| formula | method | distance between the newly bonded Zr and Br atoms in the first product [Å] | BO_Mayer(Zr–Br) of the new bond in product 1 | Hirshfeld charge of Zr in the first product [e] | r(B–Cl) for the bond formed in the second product [Å] | Mayer bond order between the newly bonded B and Cl atoms in the second product | Hirshfeld charge of the boron atom in the second product [e] |
|---|---|---|---|---|---|---|---|
| the gas-phase ligand exchange ZrCl4 + BBr3 → ZrBrCl3 + BBr2Cl | ωB97X-D3(BJ) | 2.46 | 1.12 | 0.60 | 1.73 | 1.36 | 0.11 |